Q: What does r²SCAN give for CrFeSi2 in P21?
A: The DOS at the Fermi level is 0.23 per eV per atom.

Task: estimate the r²SCAN result for Sr2Pd5Sb2 in #123.
Answer: average interband contribution to Im(ε) in the 800–2500 nm range 17

Task: estimate the r2SCAN+rVV10 result for Rb2MnAlSe4 in Fddd.
Answer: DOS at the Fermi level 0.28 per eV per atom

Q: What does r²SCAN give for Li3Co2H9 in #194?
A: The shortest Co–H bond length is 1.48 angstrom and the shortest Li–H bond length is 2.12 angstrom.

Task: estimate the r²SCAN result for Hf2Au2In in #136.
Answer: perceptual lightness L* 79, a* (CIELAB colour) 0.00, CIELAB b* (+ yellow, − blue) 3 and C* 3

Task: estimate the r2SCAN+U result for LiTl2Pu3O12 in #12.
Answer: EFG tensor eigenvalue Vzz for Li 0.031 ×10²¹ V/m², asymmetry parameter η of the Li EFG tensor 0.11, magnitude of the Li quadrupole coupling constant 0.030 MHz, highest NQR transition frequency for Li 0.015 MHz, EFG tensor eigenvalue Vzz for Tl 6.95 ×10²¹ V/m² and asymmetry parameter η of the Tl EFG tensor 0.18

Task: estimate the r²SCAN result for Sc3MgGa12 in #123.
Answer: shortest Ga–Ga distance 2.87 angstrom, shortest Sc–Ga bond length 2.88 angstrom and shortest Mg–Ga bond length 2.89 angstrom

Task: estimate the r²SCAN result for K3Ca(PO4)2 in #12.
Answer: conduction-band effective mass 2.30 m_0

Task: estimate the r²SCAN result for Zr6AgTe2 in #189.
Answer: average interband contribution to Im(ε) in the 800–2500 nm range 41

Task: estimate the r²SCAN result for Th3P4-type Nd3S4.
Answer: imaginary dielectric function ε2 (interband only) at 0.5 eV 12, imaginary dielectric function ε2 (interband only) at 0.75 eV 3.0, imaginary dielectric function ε2 (interband only) at 1 eV 4.9, imaginary dielectric function ε2 (interband only) at 1.25 eV 9.3, imaginary dielectric function ε2 (interband only) at 1.5 eV 2.3 and imaginary dielectric function ε2 (interband only) at 2 eV 3.2

Task: estimate the r²SCAN result for Y3Mg3Ir2Zn in P-62m.
Answer: volume-specific absorption cross-section σ_abs/V of a small sphere in H₂O (400–700 nm) 16 μm²/μm³ and volume-specific absorption cross-section σ_abs/V of a small sphere in H₂O (700–1350 nm) 5.2 μm²/μm³

Q: What does r²SCAN give for LiAcO(TeO3) in #11?
A: The tellurium 5p occupation number per atom is 1.9, the Te 5p-band center vs. VBM (occupied states) is -4.53 eV, the oxygen 2p occupation number per atom is 4.9 and the O 2p-band center vs. VBM (occupied states) is -2.41 eV.

Q: What does r²SCAN give for RbLiZn2O3 in #136?
A: The dE_g/dP is 41.6 meV/GPa, the calculated dE_g/d ln V is -3.42 eV, the calculated aV (lowest direct gap) is -3.42 eV and the incompressibility K is 82.2 GPa.

Task: estimate the r²SCAN result for La2Y3Rh2 in #12.
Answer: magnetization 0.019 T and spin polarization at the Fermi level 4 %

Q: What does r²SCAN give for NaAcH2F6 in #15?
A: The volume per atom is 12.4 Å³/atom.

Task: estimate the r2SCAN+rVV10 result for NaTlCaCl6 in #163.
Answer: shortest Tl–Cl bond length 2.61 angstrom, shortest Ca–Cl bond length 2.72 angstrom and shortest Na–Cl bond length 2.81 angstrom

Task: estimate the r²SCAN result for Co3Sn4 in #166.
Answer: avg. Bader vol. (Co) 14.4 Å^3 and avg. Bader vol. (Sn) 21.4 Å^3

Q: What does r²SCAN give for Ta4V2Si3C3 in #15?
A: The tantalum 5d occupation number per atom is 4.0, the occupied Ta 5d band centre relative to EF is -3.82 eV, the vanadium 3d occupation number per atom is 4.0, the occupied V 3d band centre relative to EF is -2.73 eV, the silicon 3p occupation number per atom is 2.8 and the occupied Si 3p band centre relative to EF is -4.02 eV.

Q: What does r2SCAN+rVV10 give for TeS in #1?
A: The volume per atom is 28.6 Å³/atom.

Q: What does HSE06 give for CuHPO3·2H2O in #19?
A: The magnitude of the largest Cu magnetic moment within atomic spheres is 0.79 μB.

Task: estimate the r²SCAN result for Y2RuAuC in #123.
Answer: mean atoms-in-molecules (AIM) charge on Y 1.79 e, mean atoms-in-molecules (AIM) charge on Ru -0.42 e, mean atoms-in-molecules (AIM) charge on Au -1.56 e and mean atoms-in-molecules (AIM) charge on C -1.60 e

Q: What does r2SCAN+U+rVV10 give for CoBr2·2H2O in #12?
A: The cobalt 3d occupation number per atom is 7.2, the Co 3d-band center vs. VBM (occupied states) is -3.03 eV, the oxygen 2p occupation number per atom is 5.1, the O 2p-band center vs. VBM (occupied states) is -5.37 eV, the hydrogen 1s occupation number per atom is 0.4 and the H 1s-band center vs. VBM (occupied states) is -8.02 eV.

Task: estimate the r²SCAN result for LaPtGa2Si in #107.
Answer: elastic tensor component C11 156 GPa, elastic tensor component C12 68.5 GPa, elastic tensor component C13 76.1 GPa, elastic tensor component C33 161 GPa, elastic tensor component C44 59.8 GPa and elastic tensor component C66 53.0 GPa

Q: What does r²SCAN give for Nb4NiB in P4/mcc?
A: The avg. Bader vol. (Nb) is 15.4 Å^3, the avg. Bader vol. (Ni) is 14.6 Å^3 and the avg. Bader vol. (B) is 11.6 Å^3.